We ran GGA-PBEsol on triclinic Sn2Ge5Si5 (space group P1) ([010], [001] shear strain component = +0.75%) (remark: doubtful: it relaxed to a cell whose proportions differ from the given one's by over 8%) and found that its energy difference ΔE with respect to the unstrained lattice is 0.150 meV/atom and its shearing stress is 0.252 GPa.
When trigonal Sc2AlN3 (space group P-3m1) (uniaxially strained by -1% along [11-20]) is calculated with rVV10, the energy difference ΔE with respect to the unstrained lattice is 1.154 meV/atom and the uniaxial stress (tension positive) is -3.521 GPa.
We ran PET-OMat-S+D3(BJ) (machine-learned potential) on trigonal Bi5SbSe2Te7 (space group P3m1) (-0.5% equibiaxial strain in (0001)) and found that its energy difference ΔE with respect to the unstrained lattice is 0.254 meV/atom and its ⟨σ_∥⟩ (tension positive) is -0.254 GPa.
When CSi3 (space group R3m) (+2.4% biaxial strain in the (0001) plane) is calculated with GGA-PBEsol (remark: doubtful), the energy difference ΔE with respect to the unstrained lattice is 5.551 meV/atom.
We ran PET-OMat-S (machine-learned potential) on orthorhombic In2Ga2Se3Te (space group Fmm2) ([010], [001] shear strain component = +5.4%) and found that its energy difference ΔE with respect to the unstrained lattice is 2.766 meV/atom and its shearing stress is 0.563 GPa.
When monoclinic InGa3PAs3 (space group Pm) (under uniaxial strain of -2.25% in the [010] direction, other dimensions fixed) is calculated with AM05, the energy difference ΔE with respect to the unstrained lattice is 4.781 meV/atom and the uniaxial stress (tension positive) is -2.910 GPa.
We ran PET-OMat-S (machine-learned potential) on orthorhombic Li2FeO3 (space group Cmc2_1) (-2% equibiaxial strain in (100)) (remark: doubtful) and found that its energy difference ΔE with respect to the unstrained lattice is 3.148 meV/atom and its ⟨σ_∥⟩ (tension positive) is -1.890 GPa.
We ran GGA-PBEsol on orthorhombic WPN3 (space group Amm2) (-1% equibiaxial strain in (010)) and found that its energy difference ΔE with respect to the unstrained lattice is 3.896 meV/atom and its ⟨σ_∥⟩ (tension positive) is -4.522 GPa.
When NaBiTi2O6 (space group P4mm) (+0.5% biaxial strain in the (001) plane) is calculated with LDA, the energy difference ΔE with respect to the unstrained lattice is 0.353 meV/atom and the ⟨σ_∥⟩ (tension positive) is 1.029 GPa.
When PdNiSi (space group P3m1) (+1.5% uniaxial strain along [1-100], other dimensions held) is calculated with SevenNet-l3i5 (machine-learned potential), the energy difference ΔE with respect to the unstrained lattice is 2.097 meV/atom and the uniaxial stress (tension positive) is 3.311 GPa.
We ran r²SCAN+rVV10 on a 2D form of Ge2SeTe (+6% in-plane biaxial strain) and found that its energy difference ΔE with respect to the unstrained lattice is 45.27 meV/atom and its average in-plane stress σ_2D (+ tensile, − compressive) is 4.673 N/m.
When trigonal HfSSe (space group P3m1) (+0.5% equibiaxial strain in (0001)) is calculated with MACE-MPA-0+D3(BJ) (machine-learned potential), the energy difference ΔE with respect to the unstrained lattice is 0.536 meV/atom and the ⟨σ_∥⟩ (tension positive) is 0.745 GPa.